DFT results

| Compound | Space group | Case | Theory | Remark | Substitution energy E_sub [eV] |
|---|---|---|---|---|---|
| hafnium cobalt germanide (Hf4Co7Ge6) | Im-3m | substitutional Cd impurity at the Ge site, sublattice concentration 1/12 | optB88-vdW | doubtful: it includes the strain energy of another functional's geometry | 1.6 |
| PtPd4Bi | C2/m | Sn substituting for Bi, 1 in 6 | SOGGA | doubtful: it includes the strain energy of another functional's geometry | -1.2 |
| PdTe2 (palladium ditelluride) | P-3m1 | substitutional N impurity at the Te site, sublattice concentration 1/18 | r²SCAN+D3(BJ) | - | 4.3 |
| HfPt2S3Se3 | P3m1 | substitutional Br impurity at the S site (site 1 of 3), sublattice concentration 1/12 | rVV10 | - | 0.8 |
| HfTeH2 | R3m | substitutional Sb impurity at the Te site, sublattice concentration 1/16 | HSE06 hybrid DFT | doubtful | 1.3 |
| Hf-Cu-Al compound HfCu2Al | P6_3/mmc | substitutional Sn impurity at the Al site, sublattice concentration 1/8 | r²SCAN+SOC | - | 0.5 |
| V-Co compound V3Co | Pm-3n | substitutional Ge impurity at the Co site, sublattice concentration 1/8 | r²SCAN-L | doubtful: it includes the strain energy of another functional's geometry | -0.2 |
| cadmium mercury selenide (CdHg3Se4) | I-42m | substitutional I impurity at the Se site, sublattice concentration 1/16 | MACE-MPA-0+D3(BJ) (machine-learned potential) | - | -0.2 |
| HfGe2SiO8 | Pm | Sb substituting for Si, 1 in 4 | PET-OMat-S+D3(BJ) (machine-learned potential) | - | 3.5 |
| barium lanthanum zinc silicide (BaLaZn2Si2) | P-3m1 | substitutional Cd impurity at the Zn site, sublattice concentration 1/8 | HSE06 hybrid DFT | doubtful: it includes the strain energy of another functional's geometry | 0.4 |
| potassium yttrium ruthenium hydride (KYRuH6) | F-43m | substitutional Ba impurity at the K site, sublattice concentration 1/8 | r2SCAN meta-GGA | - | 0.0 |
| AgAlO2 (silver aluminate) | Pna2_1 | substitutional Na impurity at the Ag site, sublattice concentration 1/8 | vdW-DF | doubtful: it includes the strain energy of another functional's geometry | -2.9 |
| hexagonal-diamond Ge | P63/mmc | Ru substituting for Ge, 1 in 48 | GGA-PBEsol | - | 1.3 |
| Sr-Ag-In compound Sr5Ag2In | Fmmm | substitutional La impurity at the Sr site (9-fold site), sublattice concentration 1/20 | GGA-PBEsol | - | 0.4 |
| iron aluminum germanide (FeAlGe) | I4mm | substitutional Sb impurity at the Ge site, sublattice concentration 1/9 | DFT-LDA | doubtful: it includes the strain energy of another functional's geometry | 1.6 |
| C14 NbCo2 | P6_3/mmc | substitutional Hf impurity at the Nb site, sublattice concentration 1/12 | r2SCAN meta-GGA | - | -0.4 |